| crystal | symmetry | functional | result |
|---|---|---|---|
| tetragonal AlGaNbZn | No. 119 | r²SCAN | unscreened free-carrier plasma energy ħω_p 4.23 eV; lowest bulk plasmon energy 16.15 eV; solar absorptance of an opaque sample 52 %; daylight transmittance of a 10 nm film 27 %; spectral width of the indefinite-permittivity range 0.00 eV; average interband ε₂ between 800 and 2500 nm 18 |
| tetragonal Ca2PdPt3Sb4 | No. 115 | r²SCAN | unscreened free-carrier plasma energy ħω_p 4.12 eV; lowest of the three principal unscreened plasma energies 3.60 eV; lowest bulk plasmon energy 13.93 eV; plasmonic quality factor −ε1/ε2 at 633 nm 0.56; solar absorptance of an opaque sample 42 %; daylight transmittance of a 10 nm film 47 % |
| La5SbSe4 | Immm | r²SCAN+rVV10 | unscreened free-carrier plasma energy ħω_p 4.46 eV; lowest of the three principal unscreened plasma energies 3.85 eV; lowest bulk plasmon energy 11.23 eV; solar absorptance of an opaque sample 53 %; daylight transmittance of a 10 nm film 64 %; spectral width of the indefinite-permittivity range 0.00 eV |
| CaMg2Zn2Ga2 | R-3m | r²SCAN | unscreened free-carrier plasma energy ħω_p 4.43 eV; lowest of the three principal unscreened plasma energies 3.33 eV; lowest bulk plasmon energy 12.43 eV; plasmonic quality factor −ε1/ε2 at 633 nm 0.01; solar absorptance of an opaque sample 42 %; daylight transmittance of a 10 nm film 16 % |
| orthorhombic AuPtRhZr | No. 47 | r²SCAN | unscreened free-carrier plasma energy ħω_p 2.51 eV; lowest of the three principal unscreened plasma energies 2.31 eV; lowest bulk plasmon energy 12.85 eV; solar absorptance of an opaque sample 42 %; daylight transmittance of a 10 nm film 9 %; spectral width of the indefinite-permittivity range 0.00 eV |
| hexagonal HoInZn | No. 194 | r²SCAN | unscreened free-carrier plasma energy ħω_p 4.13 eV; lowest of the three principal unscreened plasma energies 3.29 eV; lowest bulk plasmon energy 12.95 eV; plasmonic quality factor −ε1/ε2 at 633 nm 0.17; solar absorptance of an opaque sample 45 %; daylight transmittance of a 10 nm film 37 % |
| orthorhombic Ge3Pd2RuSc3 | No. 38 | r²SCAN | unscreened free-carrier plasma energy ħω_p 3.58 eV; lowest of the three principal unscreened plasma energies 1.83 eV; lowest bulk plasmon energy 16.56 eV; solar absorptance of an opaque sample 47 %; daylight transmittance of a 10 nm film 27 %; spectral width of the indefinite-permittivity range 0.00 eV |
| LaB2C | Pbam | r²SCAN | unscreened free-carrier plasma energy ħω_p 2.80 eV; lowest of the three principal unscreened plasma energies 2.56 eV; lowest bulk plasmon energy 15.72 eV; solar absorptance of an opaque sample 54 %; daylight transmittance of a 10 nm film 39 %; spectral width of the indefinite-permittivity range 0.00 eV |
| Ca2Ni3ZnSi4 | P-4m2 | r²SCAN | unscreened free-carrier plasma energy ħω_p 5.22 eV; lowest of the three principal unscreened plasma energies 4.21 eV; lowest bulk plasmon energy 16.23 eV; plasmonic quality factor −ε1/ε2 at 633 nm 0.52; solar absorptance of an opaque sample 37 %; daylight transmittance of a 10 nm film 40 % |
| monoclinic Ge4IrNi3 | No. 6 | r²SCAN | unscreened free-carrier plasma energy ħω_p 3.67 eV; lowest of the three principal unscreened plasma energies 2.77 eV; lowest bulk plasmon energy 19.40 eV; solar absorptance of an opaque sample 46 %; daylight transmittance of a 10 nm film 23 %; spectral width of the indefinite-permittivity range 0.00 eV |
| Fe2AlGe | Fm-3m | r²SCAN | unscreened free-carrier plasma energy ħω_p 4.32 eV; lowest bulk plasmon energy 20.34 eV; solar absorptance of an opaque sample 50 %; daylight transmittance of a 10 nm film 24 %; average interband ε₂ between 800 and 2500 nm 14 |
| cubic Fe2NbSn | No. 225 | r²SCAN | unscreened free-carrier plasma energy ħω_p 3.63 eV; lowest bulk plasmon energy 18.50 eV; solar absorptance of an opaque sample 46 %; daylight transmittance of a 10 nm film 24 %; average interband ε₂ between 800 and 2500 nm 27 |